DFT results

Formula, Symmetry, Functional, Remark, net magnetic moment μ [μ_B/atom]
LaBiO₂, P2₁/m, r²SCAN+rVV10, -, 0.00
Sc₃AlO₆, R-3, r2SCAN, -, 0.00
Rh₃Si, I-4, r2SCAN, the magnetic order is undecided, 0.14
InGaO, Pbca, r2SCAN, -, 0.00
AgSbO₃, Pn-3, r²SCANh, -, 0.00
Dy₂ScGe₂, P4/mbm, r2SCAN, 4f moments left out, 0.10
Ag₂SnTe₃, P-3m1, r²SCAN+rVV10, -, 0.00
Ga₂AlB₃, P-3m1, r2SCAN, -, 0.00